Simulation summary

| Crystal | System | Method | Remark | Result |
|---|---|---|---|---|
| reaction Ir(MeCp)(chd)* + O* → Ir(cyclo[CH2CHCHCHCHCH])(MeCp)* + OH* on Ir(111) | chd: 1,3-cyclohexadiene | optB88-vdW//rev-vdW-DF2 | the same calculation in rev-vdW-DF2 missed its lab check | activation barrier from reactants adsorbed at infinite separation 1.27 eV |
| dissociative electron capture by Mo(CO)(PF3) in the gas phase giving Mo(CO) + PF3⁻ | - | r2SCAN-D4//ωB97X-D3(BJ) | not checked against measurements; a ground state's spin is unsure | thermodynamic energy threshold E_thr at 0 K 1.80 eV |
| clean Si(001)-(2×1) with one Ga substituted at the closest like top-layer site that is not bonded to the reaction site | reaction SiH4(g) → SiH3* + H* (dissociative adsorption) at the two atoms of one dimer (bare Si and bare Si), 2.36 nm² slab cell | transition-state theory on r2SCAN+rVV10 | this method missed its lab check on barriers | log10 k_ads→TS (k in s⁻¹) at 800 °C 10.6; log10 k_ads→TS (k in s⁻¹) at 1000 °C 10.9 |
| CH2CH(CH)O adsorbate on Pt(111) | - | rev-vdW-DF2 | this method missed its lab check; some starts fell apart, so it may be short-lived | energy of formation from CH4(g), H2O(g) and H2(g) 4.01 eV |